Simulation summary

| formula | case | functional | remark | ¹⁷O quadrupolar coupling constant C_Q [MHz] | η (EFG) |
|---|---|---|---|---|---|
| In-Ga-O in the amorphous phase (In:Ga at. ratio 1:5) | O atom (bonded to 1 In and 2 Ga; 2.64 Å from the defect) at an O vacancy (charge 0; the missing O was bonded to 1 In and 2 Ga; nearest metals In at 1.8 Å, Ga at 1.8 Å, Ga at 3.0 Å, Ga at 3.1 Å and Ga at 3.5 Å) | r²SCAN | such values missed their lab check; a learned potential made the glass | 6.31 | 0.33 |